Computed values

Experimentally, In4S5 (phase not stated) has a band gap of 0.9 eV (single crystal, 293 K, p-type, from half-maximum of long-wavelength photoresponse edge, photoconductivity spectral edge). At the DD-RSH-CAM with spin-orbit coupling level, In4S5 [#12] shows a calculated band gap Eg of 2.40 eV.